Computed values

Crystal	Symmetry	System	Theory	Remark	Result
MnNi3Zn2	P-3m1	(10-10) surface, 7.0 Å film	r²SCAN	-	workfunction 4.37 eV
Nb-W-Mo compound Nb2W2Mo	Fmm2	(010) surface, 9.0 Å slab	PET-OMAD-S (machine-learned potential)	-	surface energy 2.84 J m-2
PtTeCl2	P-1	2D sheet, 2L	r²SCAN	-	conduction band minimum below the vacuum level 5.53 eV
nickel monosilicide	Pmmn	Al atom occupying a Ni lattice site, site fraction 1/16	WC	-	density of electronic states g(E) within roughly 0.4 eV on either side of the Fermi level 0.350 states/eV per atom
BaFeO3	Pm-3m	Rb substituting for Ba, 1 in 7	SOGGA	doubtful: it includes the strain energy of another functional's geometry	ΔE_sub 4.53 eV
Fe2Co3	-	(0001) film, about 8 Å thick ({111} on the underlying cubic axes), with Ni for the outermost Co	LDA	-	density of electronic states g(E) within roughly 0.2 eV on either side of the Fermi level 0.999 states/eV per atom; electron spin polarization in an energy window around EF -74.64 %; highest spin magnetic moment among all atomic sites 2.699 Bohr magnetons
zirconium indium sulfide (Zr2InS4)	P2/m	neutral Zr vacancy (site 1 of 2), periodic cell with 28 atoms	r²SCAN	-	average outward displacement of the defect's nearest neighbors 0.149 Å; maximum host-atom displacement 0.830 Å
iron antimonide (Fe2Sb3)	R-3c	(10-11) surface, 5.2 Å slab	r²SCAN	-	net magnetic moment μ 0.88 μB/atom
Rh-Pt-In compound Rh2PtIn	I4/mmm	-	PET-OMAD-S (machine-learned potential)	without LO-TO splitting	maximum zone-center phonon frequency (no LO-TO splitting) 219 1/cm
Sc4ZrTi6Mn5P8	Cmm2	-	SevenNet-l3i5 (machine-learned potential)	-	maximum zone-centre phonon frequency ω_max of the modelled cell 403.8 1/cm; mixing energy relative to Sc2Zr3Ti3P4 and Sc2Ti3Mn3P4 in the Pmm2 structure -23.04 meV per atom
NbSn3S8	P3m1	Br substituting for S (site 3 of 8), 1 in 24	HSE06+D3(BJ)	doubtful: the cells may differ in a second way, such as a distortion that only some of them made, so their differences needn't come from the stated change	ΔE_sub 0.56 eV
cesium tantalum bromide (Cs2TaBr6)	P-3m1	(0001) surface, 6.3 Å slab	HSE06	-	workfunction 3.34 eV
Nb3CN2(110) surface	P2_1	8.8 Å slab	r2SCAN+D3(BJ)	-	density of electronic states g(E) within roughly 0.2 eV on either side of the Fermi level 0.465 states/eV per atom
palladium nickel germanide (PdNi2Ge2)	P1	In atom occupying a Pd lattice site (12-fold site), site fraction 1/6	r²SCAN	-	unit-cell parameter a 3.703 Å; lattice constant b 5.289 Å; c-axis length 7.005 Å; mean dopant–neighbour distance over the 12 closest atoms 2.813 Å; volume change per atom 2.182 %
vanadium aluminum oxide (VAlO3)	P2_1/m	(100) surface, 19.6 Å slab	vdW-DF2	not the ground state	IP 5.00 eV
lanthanum iron cobalt boride (LaFeCoB2)	I-4m2	(100) surface, 5.4 Å slab	r²SCAN	-	density of electronic states g(E) within roughly 0.2 eV on either side of the Fermi level 0.671 states/eV per atom
Cu2HgGeSe2Te2	C2	I atom occupying a Te lattice site, site fraction 1/8	BEEF-vdW	-	density of electronic states g(E) within roughly 0.4 eV on either side of the Fermi level 0.159 states/eV per atom
Pt-Cu-Al compound PtCu2Al2	P3m1	neutral Pt vacancy, periodic cell with 30 atoms	LDA	-	density of electronic states g(E) within roughly 0.4 eV on either side of the Fermi level 0.364 states/eV per atom
VSe2H	-	neutral vanadium vacancy in a sheet, 48-atom simulation cell, with respect to the elemental phases	LDA	doubtful: it includes the strain energy of another functional's geometry	E_form 6.59 eV
ordered In0.5Al0.5Bi(110) surface	I-42d	4.6 Å slab	r²SCAN	-	mean nearest-neighbor separation 2.768 Å; slab thickness d between the centres of the outermost atoms 3.171 Å; smallest interatomic separation 2.719 Å
Al4N2PAs	R3m	Ge atom occupying an Al lattice site (site 4 of 4), site fraction 1/16	r²SCAN	-	density of electronic states g(E) within roughly 0.4 eV on either side of the Fermi level 0.134 states/eV per atom
SrCuGe	P63/mmc	neutral Sr interstitial, 24-atom cell	r²SCAN	-	density of electronic states g(E) within roughly 0.4 eV on either side of the Fermi level 0.406 states/eV per atom
ordered Cd0.2Hg0.8S(010) surface	Cm	8.3 Å slab	r²SCAN	-	IP 5.87 eV
strontium ruthenium zinc oxide (Sr2RuZnO6)	I4/m	neutral O vacancy (6-fold site), 40-atom simulation cell, with respect to the elemental phases	GAM	doubtful: it includes the strain energy of another functional's geometry	E_form 1.02 eV